Crystal, Space group, System, Method, Calculated electronic band gap [eV]
α-cristobalite-like CO2, #92, -, PBE, 6.6
ordered Si0.375Ge0.625, #6, under biaxial strain of +1% in the (010) plane, r2SCAN, 0.4
ordered MoSe1.75Te0.25, #8, -, PBEsol, 0.0
Mg3CdZn2O6, #156, pressurized to 2.5 GPa, HSE06@PBE, 3.3